DFT results

## InGaZnO4 (amorphous), Ga atom (bonded to 5 O; 3.25 Å from the defect) at interstitial H (charge -1; as a hydroxyl; nearest metals Zn at 2.3 Å, Zn at 2.5 Å, Zn at 2.6 Å, In at 2.7 Å and Ga at 3.3 Å)
r2SCAN meta-GGA results
remark: such values missed their lab check; a learned potential made the glass; it may ionize in a larger cell; metals trap two of the electrons, and in HSE06 such forms are almost never as stable as charge +1
quadrupole interaction constant C_Q of the ⁷¹Ga nucleus: 11.3 MHz
quadrupole asymmetry parameter η: 0.72